crystal	symmetry	case	functional	result
AuF$_{8}$Tl$_{2}$	C2/m	-	r2SCAN	Bader partial charge averaged over Tl sites 1.99 e; Bader partial charge averaged over Au sites 1.21 e; Bader partial charge averaged over F sites -0.65 e
Co$_{2}$O$_{6}$SbSc	R3	-	r2SCAN+U	net spin moment 0.00 μ_B/atom
Mn3NbO8	Cc	-	r2SCAN+U	band gap pressure coefficient -17.6 meV/GPa; calculated V(dE_g/dV) 2.24 eV; calculated change in the smallest direct energy gap per unit volumetric strain 2.14 eV; relative change in magnetic moment per unit volumetric strain, (dM/M)/(dV/V) 0.39; B 127 GPa
GdPPt	P-6m2	-	r2SCAN	electric field gradient V$_{zz}$ at Gd -1.04 ×10²¹ V/m²; electric field gradient asymmetry η at the gadolinium nucleus 0.00; Gd NQCC (absolute value) 31.9 MHz; maximum gadolinium nuclear quadrupole resonance (NQR) frequency 15.9 MHz; electric field gradient V$_{zz}$ at P -4.53 ×10²¹ V/m²; electric field gradient asymmetry η at the phosphorus nucleus 0.00
Al$_{4}$CuPd$_{3}$	P4/mmm	-	r2SCAN	average volume per atom 13.9 Å3/atom
Al$_{2}$Au$_{2}$Y	I4/mmm	-	r2SCAN	nearest-neighbour bond length d(Au–Al) 2.56 Å; nearest-neighbour bond length d(Y–Au) 3.23 Å
Ce$_{2}$Rb$_{3}$S$_{6}$U	C2/m	-	r2SCAN+rVV10	net spin moment 0.00 μ_B/atom
CsHgInBr4	C2/m	-	r2SCAN+rVV10	Bader partial charge averaged over Cs sites 0.86 e; Bader partial charge averaged over Hg sites 0.01 e; Bader partial charge averaged over In sites 1.43 e; Bader partial charge averaged over Br sites -0.57 e
AgBaRhSb$_{2}$	P4/nmm	-	r2SCAN+rVV10	electric field gradient V$_{zz}$ at Ba 3.62 ×10²¹ V/m²; electric field gradient asymmetry η at the barium nucleus 0.00; Ba NQCC (absolute value) 20.7 MHz; maximum barium nuclear quadrupole resonance (NQR) frequency 10.3 MHz; electric field gradient V$_{zz}$ at Rh -5.42 ×10²¹ V/m²; electric field gradient asymmetry η at the rhodium nucleus 0.00
Ba$_{3}$P$_{2}$Se$_{8}$	P2$_{1}$/c	-	r2SCAN+rVV10 shifted to the HSE06 gap	index of refraction at 25° to the a-axis for a wavelength of 589 nm 2.57; refractive index for 589 nm light polarised parallel to the b-axis 2.68; n (λ = 589 nm, E at 25° to c) 2.69
Al$_{5}$CaIr$_{2}$	Immm	193Ir Mössbauer spectrum	r2SCAN	iridium isomer shift referenced to metallic iridium 1.37 mm/s
double perovskite strontium copper tellurate	-	-	r2SCAN	energy separation to the next valence band of the same spin 0.26 eV
C2H4CuN8O2	P-1	-	r2SCAN+rVV10	second-order elastic constant C$_{44}$ 26.2 GPa; second-order elastic constant C$_{55}$ 22.9 GPa; second-order elastic constant C$_{66}$ 9.7 GPa; second-order elastic constant C$_{14}$ 1.2 GPa; second-order elastic constant C$_{15}$ 19.0 GPa; second-order elastic constant C$_{16}$ 6.0 GPa
C$_{11}$H$_{16}$Cl$_{2}$N$_{2}$OPdS	P-1	-	r2SCAN+rVV10	ΔE$_{hull}$ 242 meV atom⁻¹; cohesion energy 4.44 eV/atom; ρ 2.00 g/cc
FrNiO$_{8}$Se$_{2}$	P-1	-	r2SCAN+U	electron band mass 8.30 m_0
Cl$_{8}$Fe$_{2}$NaTl	C2/m	-	r2SCAN+U+rVV10	ΔH$_{f}$ -1.23 eV/atom
GeLi$_{2}$Rb$_{2}$S$_{4}$	C2/c	-	HSE06	calculated E$_{gap}$ 3.83 eV
LaPPtRh	P4/nmm	-	r2SCAN	interband imaginary permittivity ε″ at 3 eV 14; interband imaginary permittivity ε″ at 5 eV 9.2
GePtSe$_{4}$	C2/m	-	r2SCAN+SOC	valence-band spin splitting 0.00 meV; valence-band spin-splitting constant 0.00 eV Å; spin-splitting energy ΔE (CB) 0.00 meV; spin-splitting parameter α of the conduction band 0.00 eV Å
CoPaS$_{4}$U	P-1	-	r2SCAN	m$_{e}$* (DOS) 7.7 m_0; effective DOS N$_{c}$ (T = 300 K) 5.4e+20 cm⁻³; energy difference from the first conduction band to the next with the same spin 0.00 eV; hole mass 2.8 m_0; hole density-of-states effective mass 2.3 m_0; effective density of states at the valence band edge at 300 K 8.7e+19 cm⁻³
Ba$_{8}$In$_{8}$O$_{19}$	Cm	-	r2SCAN shifted to the HSE06 gap	refractive index (589 nm, nearly ⊥ bc plane) 2.09; refractive index for 589 nm light polarised parallel to the b-axis 2.15; n (λ = 589 nm, E at 4° to c) 2.18
Bi$_{2}$CeNi	P4/nmm	-	r2SCAN+rVV10	average volume per atom 24.9 Å3/atom
InMg$_{2}$Rh$_{3}$	P4/mmm	-	r2SCAN	mean Bader atomic volume of magnesium 5.2 Å³; mean Bader atomic volume of rhodium 22.3 Å³; mean Bader atomic volume of indium 14.7 Å³
Sc2Zn3In	Fmmm	-	r2SCAN	occupation n_3d per Sc atom 2.1; occupied Sc 3d band center relative to the Fermi level -1.59 eV; occupation n_3d per Zn atom 9.9; occupied Zn 3d band center relative to the Fermi level -7.39 eV; occupation n_5s per In atom 1.4; occupied In 5s band center relative to the Fermi level -6.22 eV